{"compound": "gas-phase dissociative ionization e⁻ + SH(OEt) → S(OEt)⁺ + H + 2 e⁻", "method": "PBE0-D3(BJ)//ωB97X-D3(BJ)", "remark": "not checked against measurements", "E_th (thermochemical, 0 K) [eV]": 11.74}
{"compound": "the gas-phase dissociative electron attachment e⁻ + nPrNH2 → CH3CH2CH2NH + H⁻", "system": "parent molecule: propylamine", "method": "r2SCAN-D4//ωB97X-D3(BJ)", "remark": "not checked against measurements", "E_th (thermochemical, 0 K) [eV]": 3.29}
{"compound": "dissociative electron ionisation of an isolated AsCl₂(SH) molecule into AsCl(SH)⁺, atomic chlorine and 2 outgoing electrons", "method": "ωB97M-V//ωB97X-D3(BJ)", "remark": "not checked against measurements", "E_th (thermochemical, 0 K) [eV]": 11.08}
{"compound": "gas-phase ion-pair formation e⁻ + ZrF4(SMe2) → ZrF4⁻ + Me2S⁺ + e⁻", "method": "ωB97M-V//ωB97X-D3(BJ)", "remark": "not checked against measurements", "E_th (thermochemical, 0 K) [eV]": 8.73}
{"compound": "gas-phase ion-pair formation e⁻ + SiMe3(nPr) → SiMe2(nPr)⁺ + CH3⁻ + e⁻", "method": "r2SCAN-D4//ωB97X-D3(BJ)", "remark": "not checked against measurements", "E_th (thermochemical, 0 K) [eV]": 9.86}
{"compound": "dissociative electron ionisation of an isolated AlI₃ molecule into AlI₂⁺, atomic iodine and 2 outgoing electrons", "method": "PBE0-D3(BJ)//ωB97X-D3(BJ)", "remark": "not checked against measurements", "E_th (thermochemical, 0 K) [eV]": 10.56}
{"compound": "the gas-phase dissociative ionization e⁻ + SiCl3(NiPr2) → SiCl2(NiPr2)⁺ + Cl + 2 e⁻", "method": "ωB97M-V//ωB97X-D3(BJ)", "remark": "not checked against measurements", "E_th (thermochemical, 0 K) [eV]": 11.14}
{"compound": "gas-phase ion-pair process e⁻ + H₃PO₃ → HOPHO⁺ + OH⁻ + e⁻", "system": "parent molecule: phosphonic acid", "method": "PBE0-D3(BJ)//ωB97X-D3(BJ)", "remark": "not checked against measurements", "E_th (thermochemical, 0 K) [eV]": 11.69}
{"compound": "gas-phase dissociative ionization e⁻ + SiMe(vinyl) → SiMe + C2H3⁺ + 2 e⁻", "method": "B2GP-PLYP-D3(BJ)//ωB97X-D3(BJ)", "remark": "not checked against measurements", "E_th (thermochemical, 0 K) [eV]": 12.20}
{"compound": "the gas-phase ion-pair formation e⁻ + Cr(acac)2 → Cr(acac)⁺ + acac⁻ + e⁻", "system": "acac: acetylacetonato", "method": "PBE0-D3(BJ)//ωB97X-D3(BJ)", "remark": "not checked against measurements", "E_th (thermochemical, 0 K) [eV]": 8.18}
{"compound": "the gas-phase dissociative electron attachment e⁻ + CF3SO3H → CF3SO2⁻ + OH", "system": "parent molecule: trifluoromethanesulfonic acid", "method": "r2SCAN-D4//ωB97X-D3(BJ)", "remark": "not checked against measurements", "E_th (thermochemical, 0 K) [eV]": 0.36}
{"compound": "dissociative electron ionisation of an isolated SnF(OH)₂ molecule into Sn(OH)₂⁺, atomic fluorine and 2 outgoing electrons", "method": "CCSD(T)//ωB97X-D3(BJ)", "remark": "not checked against measurements", "E_th (thermochemical, 0 K) [eV]": 12.43}
{"compound": "gas-phase dissociative ionization e⁻ + MeNHNH2 → NH2NHCH2⁺ + H + 2 e⁻", "system": "parent molecule: methylhydrazine", "method": "ωB97M-V//ωB97X-D3(BJ)", "E_th (thermochemical, 0 K) [eV]": 9.85}
{"compound": "gas-phase dissociative ionization e⁻ + GaMe3(OMe2) → GaMe2(OMe2)⁺ + CH3 + 2 e⁻", "method": "B2GP-PLYP-D3(BJ)//ωB97X-D3(BJ)", "remark": "not checked against measurements", "E_th (thermochemical, 0 K) [eV]": 8.09}
{"compound": "the gas-phase dissociative electron attachment e⁻ + SnH3(SiH3) → SnH3 + SiH3⁻", "method": "PBE0-D3(BJ)//ωB97X-D3(BJ)", "remark": "not checked against measurements", "E_th (thermochemical, 0 K) [eV]": 1.47}
{"compound": "electron-impact ion-pair formation from gas-phase TeS₂ giving TeS⁺ and S⁻", "method": "r2SCAN-D4//ωB97X-D3(BJ)", "remark": "not checked against measurements", "E_th (thermochemical, 0 K) [eV]": 9.34}
{"compound": "the gas-phase dissociative electron attachment e⁻ + EtCOMe → CH3CHC(O)CH3 + H⁻", "system": "parent molecule: 2-butanone", "method": "ωB97M-V//ωB97X-D3(BJ)", "remark": "not checked against measurements", "E_th (thermochemical, 0 K) [eV]": 3.05}
{"compound": "NCO⁺ + SiF + 2e⁻ fragmentation channel of gas-phase SiF(NCO) under electron impact", "method": "CCSD(T)//ωB97X-D3(BJ)", "remark": "not checked against measurements", "E_th (thermochemical, 0 K) [eV]": 16.61}
{"compound": "gas-phase dissociative electron attachment e⁻ + Zr(vinyl)Cl3 → ZrCl3 + C2H3⁻", "method": "PBE0-D3(BJ)//ωB97X-D3(BJ)", "remark": "not checked against measurements", "E_th (thermochemical, 0 K) [eV]": 2.79}
{"compound": "gas-phase ion-pair formation e⁻ + As(iPr)Cl2 → AsCl2⁻ + iPr⁺ + e⁻", "method": "ωB97M-V//ωB97X-D3(BJ)", "remark": "not checked against measurements; a ground state's spin is unsure", "E_th (thermochemical, 0 K) [eV]": 7.98}
{"compound": "electron-impact ion-pair formation from gas-phase SiF₃(NH₃) giving SiF₂(NH₃)⁺ and F⁻", "method": "r2SCAN-D4//ωB97X-D3(BJ)", "remark": "not checked against measurements", "E_th (thermochemical, 0 K) [eV]": 9.00}
{"compound": "the gas-phase dissociative ionization e⁻ + Pt(CO)3(NH3) → Pt(CO)3⁺ + NH3 + 2 e⁻", "method": "B2GP-PLYP-D3(BJ)//ωB97X-D3(BJ)", "remark": "not checked against measurements", "E_th (thermochemical, 0 K) [eV]": 8.94}
{"compound": "dissociative ionization of gaseous Nb(NH₂) to Nb + NH₂⁺ + 2 e⁻ by electron impact", "method": "r2SCAN-D4//ωB97X-D3(BJ)", "remark": "not checked against measurements", "E_th (thermochemical, 0 K) [eV]": 14.84}
{"compound": "gas-phase EI fragmentation pathway Y(SiH₃)Cl₂ + e⁻ → [YCl₂]⁺ + SiH₃ + 2e⁻", "method": "CCSD(T)//ωB97X-D3(BJ)", "remark": "not checked against measurements", "E_th (thermochemical, 0 K) [eV]": 9.11}
{"compound": "gas-phase negative ion formation via e⁻ + TaF₄Cl → TaF₃Cl + F⁻", "method": "CCSD(T)//ωB97X-D3(BJ)", "remark": "not checked against measurements", "E_th (thermochemical, 0 K) [eV]": 2.56}
{"compound": "gas-phase dissociative ionization e⁻ + InH2(OSiMe3) → InH2⁺ + OSiMe3 + 2 e⁻", "method": "ωB97M-V//ωB97X-D3(BJ)", "remark": "not checked against measurements", "E_th (thermochemical, 0 K) [eV]": 10.77}
{"compound": "gas-phase ion-pair formation e⁻ + SiF(OEt) → SiF⁻ + OEt⁺ (rearranged) + e⁻", "method": "r2SCAN-D4//ωB97X-D3(BJ)", "remark": "not checked against measurements", "E_th (thermochemical, 0 K) [eV]": 10.13}
{"compound": "gas-phase dissociative ionization e⁻ + SiMe2(CF3) → SiMe(CF3)⁺ + CH3 + 2 e⁻", "method": "PBE0-D3(BJ)//ωB97X-D3(BJ)", "remark": "not checked against measurements", "E_th (thermochemical, 0 K) [eV]": 11.52}
{"compound": "gas-phase ion-pair formation e⁻ + AlMe3(C2H4) → AlMe2(C2H4)⁺ + CH3⁻ + e⁻", "method": "r2SCAN-D4//ωB97X-D3(BJ)", "remark": "not checked against measurements", "E_th (thermochemical, 0 K) [eV]": 8.89}
{"compound": "fragmentation of an isolated Ni(CO)₃(PH₃) molecule into Ni(CO)₃⁻ and PH₃ upon electron attachment", "method": "r2SCAN-D4//ωB97X-D3(BJ)", "remark": "not checked against measurements; the double hybrid and the other functionals disagree", "E_th (thermochemical, 0 K) [eV]": -0.35}
{"compound": "gas-phase dissociative ionization e⁻ + SiHMe3 → SiMe3⁺ + H + 2 e⁻", "method": "B2GP-PLYP-D3(BJ)//ωB97X-D3(BJ)", "remark": "not checked against measurements", "E_th (thermochemical, 0 K) [eV]": 10.08}
{"compound": "the gas-phase dissociative ionization e⁻ + ZnCl2(OH2) → ZnCl(OH2) + Cl⁺ + 2 e⁻", "method": "CCSD(T)//ωB97X-D3(BJ)", "remark": "not checked against measurements", "E_th (thermochemical, 0 K) [eV]": 17.54}